Calculated properties

compound & case & theory & remark & E$_{B}$(N 1s) (adsorbate-free surface E$_{vac}$ = 0, calibrated to one experimental line) [eV] & ΔE$_{B}$(N 1s) relative to the substrate line [eV] \\
\hline
Si$_{3}$N$_{4}$(0001) (β phase, NH$_{2}$: 6.0 nm⁻², NH: 6.0 nm⁻²) & surface N atom (bonded to 2 H and Si, and to Hf of the adsorbate; donating an H bond to N; level with the adsorbate-free surface's top heavy atom) beside intact adsorbed Hf(OMe)4, surface coverage 0.67 nm⁻² & HSE06 ΔSCF on r2SCAN+rVV10 geometries & its lab check passed, but had no case like this & 402.52 & 2.08 \\